{"formula": "AgCl(100) [Fm-3m] deposited on Zn3P2(100) [P42/nmc], fit 2", "xc": "r2SCAN+rVV10", "work of separation [J/m²]": 1.01, "shortest distance across [Å]": 2.34, "interface dipole [eV]": -0.272}
{"formula": "titanium molybdenum carbide (Ti3Mo5C3)", "sg": "#123", "xc": "r2SCAN", "density [g/cm³]": 7.71, "energy above competing phases [meV/atom]": 70, "cohesive energy [eV/atom]": 6.38, "states at Fermi level [per eV per atom]": 0.55}